Within r²SCAN+rVV10, BiO$_4$N [No. 54] is found to have a Pugh ratio (K/G) of 2.00, a speed of longitudinal sound waves of 4.10 km s⁻¹, a shear wave velocity of 2.24 km s⁻¹, an average sound velocity of 2.50 km s⁻¹, a Debye temperature T$_D$ of 324 K and a theoretical minimum κ$_L$ of 0.90 W/(m K).

ZnPt$_6$Hf [No. 123] was studied in r²SCAN (remark: metallic, and in good metals electrons carry most of the heat), where its Pugh ratio (K/G) equals 2.62, its speed of longitudinal sound waves equals 4.37 km s⁻¹, its shear wave velocity equals 2.20 km s⁻¹, its average sound velocity equals 2.46 km s⁻¹, its Debye temperature T$_D$ equals 295 K and its theoretical minimum κ$_L$ equals 0.79 W/(m K).

Within r²SCAN, Ga$_2$IrLa$_2$ [No. 12] (remark: metallic, and in good metals electrons carry most of the heat) is found to have a Pugh ratio (K/G) of 5.00, a speed of longitudinal sound waves of 3.28 km s⁻¹, a shear wave velocity of 1.30 km s⁻¹, an average sound velocity of 1.48 km s⁻¹, a Debye temperature T$_D$ of 152 K and a theoretical minimum κ$_L$ of 0.39 W/(m K).

Within r²SCAN, AlCrY$_2$C [No. 123] (remark: metallic, and in good metals electrons carry most of the heat) is found to have a Pugh ratio (K/G) of 1.37, a speed of longitudinal sound waves of 6.33 km s⁻¹, a shear wave velocity of 3.85 km s⁻¹, an average sound velocity of 4.25 km s⁻¹, a Debye temperature T$_D$ of 470 K and a theoretical minimum κ$_L$ of 1.1 W/(m K).

Within r²SCAN, MnPdSi [P-62m] (remark: metallic, and in good metals electrons carry most of the heat) is found to have a Pugh ratio (K/G) of 2.10, a speed of longitudinal sound waves of 5.64 km s⁻¹, a shear wave velocity of 3.05 km s⁻¹, an average sound velocity of 3.40 km s⁻¹, a Debye temperature T$_D$ of 417 K and a theoretical minimum κ$_L$ of 1.1 W/(m K).

KCaP3O9 [P-6c2] was studied in r²SCAN, where its Pugh ratio (K/G) equals 2.13, its speed of longitudinal sound waves equals 5.55 km s⁻¹, its shear wave velocity equals 2.98 km s⁻¹, its average sound velocity equals 3.33 km s⁻¹, its Debye temperature T$_D$ equals 403 K and its theoretical minimum κ$_L$ equals 1.1 W/(m K).

Within r²SCAN+rVV10, GeAsSe [C2/m] is found to have a Pugh ratio (K/G) of 1.59, a speed of longitudinal sound waves of 3.13 km s⁻¹, a shear wave velocity of 1.83 km s⁻¹, an average sound velocity of 2.03 km s⁻¹, a Debye temperature T$_D$ of 207 K and a theoretical minimum κ$_L$ of 0.44 W/(m K).

Within r²SCAN, Ca8AuP5 [I-4] is found to have a Pugh ratio (K/G) of 1.63, a speed of longitudinal sound waves of 5.20 km s⁻¹, a shear wave velocity of 3.02 km s⁻¹, an average sound velocity of 3.35 km s⁻¹, a Debye temperature T$_D$ of 345 K and a theoretical minimum κ$_L$ of 0.75 W/(m K).

IrV$_2$C [No. 194] was studied in r²SCAN (remark: metallic, and in good metals electrons carry most of the heat), where its Pugh ratio (K/G) equals 1.83, its speed of longitudinal sound waves equals 6.73 km s⁻¹, its shear wave velocity equals 3.78 km s⁻¹, its average sound velocity equals 4.21 km s⁻¹, its Debye temperature T$_D$ equals 557 K and its theoretical minimum κ$_L$ equals 1.6 W/(m K).

Pt$_2$Sr$_3$O$_6$ [No. 15] was studied in r²SCAN, where its Pugh ratio (K/G) equals 2.26, its speed of longitudinal sound waves equals 4.70 km s⁻¹, its shear wave velocity equals 2.48 km s⁻¹, its average sound velocity equals 2.77 km s⁻¹, its Debye temperature T$_D$ equals 339 K and its theoretical minimum κ$_L$ equals 0.91 W/(m K).

Within r²SCAN+rVV10, C$_8$H$_6$N$_2$O$_2$ [No. 2] is found to have a Pugh ratio (K/G) of 2.51, a speed of longitudinal sound waves of 3.98 km s⁻¹, a shear wave velocity of 2.03 km s⁻¹, an average sound velocity of 2.28 km s⁻¹, a Debye temperature T$_D$ of 319 K and a theoretical minimum κ$_L$ of 0.99 W/(m K).

Zn$_{13}$Sr [No. 226] was studied in r²SCAN (remark: metallic, and in good metals electrons carry most of the heat), where its Pugh ratio (K/G) equals 1.47, its speed of longitudinal sound waves equals 4.80 km s⁻¹, its shear wave velocity equals 2.86 km s⁻¹, its average sound velocity equals 3.17 km s⁻¹, its Debye temperature T$_D$ equals 376 K and its theoretical minimum κ$_L$ equals 0.93 W/(m K).

Mn5Ir [Cmmm] was studied in r²SCAN (remark: metallic, and in good metals electrons carry most of the heat), where its Pugh ratio (K/G) equals 1.39, its speed of longitudinal sound waves equals 4.80 km s⁻¹, its shear wave velocity equals 2.91 km s⁻¹, its average sound velocity equals 3.21 km s⁻¹, its Debye temperature T$_D$ equals 396 K and its theoretical minimum κ$_L$ equals 1.0 W/(m K).

CsCl-type SrO was studied in r²SCAN, where its Pugh ratio (K/G) equals 2.97, its speed of longitudinal sound waves equals 5.06 km s⁻¹, its shear wave velocity equals 2.44 km s⁻¹, its average sound velocity equals 2.74 km s⁻¹, its Debye temperature T$_D$ equals 331 K and its theoretical minimum κ$_L$ equals 0.91 W/(m K). Experimentally, SrO (phase not stated) has a transverse speed of sound of 3.548 km/s (160 K, Hill average of single-crystal elastic constants). Experimentally, SrO (rock salt, Fm-3m) has a longitudinal speed of sound of 5.674 km/s (single crystal, 300 K, Hill average from single-crystal constants, ultrasonic pulse) and a Debye temperature of 446 K (calorimetric, from very high temperature heat capacity).

AlCu$_5$P [No. 123] was studied in r²SCAN (remark: metallic, and in good metals electrons carry most of the heat), where its Pugh ratio (K/G) equals 2.51, its speed of longitudinal sound waves equals 5.52 km s⁻¹, its shear wave velocity equals 2.81 km s⁻¹, its average sound velocity equals 3.15 km s⁻¹, its Debye temperature T$_D$ equals 402 K and its theoretical minimum κ$_L$ equals 1.1 W/(m K).

MnPtSbO6 [Pc] was studied in r²SCAN+U, where its Pugh ratio (K/G) equals 2.61, its speed of longitudinal sound waves equals 6.44 km s⁻¹, its shear wave velocity equals 3.25 km s⁻¹, its average sound velocity equals 3.64 km s⁻¹, its Debye temperature T$_D$ equals 487 K and its theoretical minimum κ$_L$ equals 1.5 W/(m K).